First-principles data

We ran PBEsol on r²SCAN geometries on 1/2[1-10](111) slip in AlAs (F-43m) (shuffle-set slip, 2×10²⁰ valence-band holes per cubic centimeter) (remark: not checked against measurements) and found that its unstable SFE with out-of-plane relaxation only is 1011 mJ/m².